crystal	case	theory	remark	transition level above valence band of monoclinic HfO2 (+2/0) [eV]	transition level below conduction band of monoclinic HfO2 (+2/0) [eV]	transition level above valence band of amorphous SiO2 (+2/0) [eV]	transition level below conduction band of amorphous SiO2 (+2/0) [eV]
Hf on Si's site near the interface of monoclinic HfO2(001) on amorphous SiO2	4-coordinated site (all O) in amorphous SiO2, 2.6 Å away from interface 2	HSE06	one site in one model; includes a wider rearrangement of the stack; involves a charge at which the stack's own anions bond to each other; its depth differs with its charge; this method missed its lab check	1.42	4.26	2.03	5.44